## NiIn2 (#140)
PET-OMat-S (machine-learned potential) results
elastic stiffness coefficient c44: 21.40 GPa

## MgSn2Br6 (#162)
MACE-MPA-0 (machine-learned potential) results
elastic stiffness coefficient c44: 12.24 GPa
Poisson's ratio from the Hill-averaged bulk and shear moduli: 0.366
isotropic aggregate VP: 3.073 km/s
polycrystalline transverse sound velocity: 1.414 km/s
elastic-constant Debye temperature TD: 148.1 K